Computed values

compound & symmetry & system & method & E(+/-) - E$_{VBM}$ [eV] & E$_{CBM}$ - E(+/-) [eV] & E(-/3-) - E$_{VBM}$ [eV] & E$_{CBM}$ - E(-/3-) [eV] \\
\hline
Hf2N2Se & P63/mmc & interstitial N & DFT-HSE06 & 0.47 & 1.00 & 1.17 & 0.30 \\